Simulation summary

[GGA-PBEsol] ordered Sn0.5Ge0.5S2, ultrathin sheet: electron affinity = 5.54 eV
[LDA] orthorhombic ordered Sc0.5Al0.5N (010) (Pna2_1), 13.7 Å film: electron affinity = 2.02 eV
[GGA-PBE] trigonal InGaAlN3 (11-20) (P3m1), 9.9 Å film: electron affinity = 4.35 eV
[GGA-PBE] Sc2CO (P-6m2), (11-20) surface, 5.7 Å film: electron affinity = 2.50 eV
[GGA-PBEsol] alpha-quartz GeO2 (0001), 5.7 Å film: electron affinity = 6.23 eV
[GGA-PBEsol] orthorhombic ordered Ga0.2Al0.8Sb (100) (Imm2), 8.7 Å film: electron affinity = 4.19 eV
[GGA-PBEsol] α-V2O5 (010) (Pmmn), 11.6 Å film: electron affinity = 5.44 eV; vs measured: V2O5 (Pmmn): electron affinity = 6.46 eV
[GGA-PBE] Sc2AlN3 (Immm), (001) surface, 18.3 Å film: electron affinity = 2.64 eV
[HSE06@PBE] HgTe, film, in (110) orientation,, about 12 Å thick: electron affinity = 4.19 eV
[GGA-PBE] SnGeO4 (Cmmm), (100) surface, 9.7 Å film: electron affinity = 7.07 eV
[HSE] w-BN (P63mc), (10-10) surface, 6.6 Å film: electron affinity = 0.93 eV; vs measured: BN (cubic, F-43m): electron affinity = -0.3 eV
[LDA] YOCl (P4/nmm), (101) surface, 6.6 Å film: electron affinity = 2.40 eV
[r²SCAN] C (Fd-3m), (111) surface, 22.6 Å film, hydrogen-capped: electron affinity = 0.43 eV
[r²SCAN] monoclinic Al4GeO8 (001) (C2/m), 7.6 Å film: electron affinity = 4.33 eV
[LDA] tetragonal Bi2O2S (100) (I4/mmm), 3.8 Å film: electron affinity = 3.84 eV
[HSE] monoclinic TaVO5 (010) (P2_1/m), 9.4 Å film: electron affinity = 4.85 eV
[GGA-PBEsol] trigonal ordered Cd0.5Hg0.5S (11-20) (P3m1), 6.2 Å film: electron affinity = 4.27 eV
[HSE06@PBE] monoclinic ordered MoS0.5Se1.5 (Cm), ultrathin sheet, 2 layers (remark: doubtful): electron affinity = 3.40 eV
[GGA-PBEsol] tetragonal ordered Mg0.5Zn0.5O (001) (I4_1/amd), 6.4 Å film: electron affinity = 3.24 eV
[GGA-PBEsol] scheelite-type RbTcO4 (001), 6.5 Å film: electron affinity = 3.79 eV
[HSE06@PBE] beta-Si3N4 (0001), 7.2 Å film: electron affinity = 3.29 eV; vs measured: Si3N4 (amorphous): electron affinity = 2.1 eV
[r²SCAN] ZnO, (10-10) film, about 14 Å thick, with Cd for the outermost Zn: electron affinity = 4.31 eV
[GGA-PBEsol] Y2ScAlO6, (11-20) film, about 8 Å thick, with Se for the outermost O: electron affinity = 4.22 eV
[LDA] monoclinic Cd2ZnCl6 (C2/m), ultrathin sheet, 1 layer: electron affinity = 4.18 eV